[PBEsol] ScGaN2 in P3m1, -1.5% biaxial strain in the (0001) plane: second-order elastic constant C33 = 230.6 GPa, second-order elastic constant C44 = 44.89 GPa, strain energy = 4.493 meV/atom, half-trace of the in-plane stress tensor (compression negative) = -3.803 GPa, Poisson's ratio νH in the Hill approximation = 0.347, longitudinal sound speed in the polycrystalline material = 7.229 km/s
[MS2] SiSn in P-6m2, +0.75% biaxial strain in the (0001) plane: atomic volume = 27 A^3/atom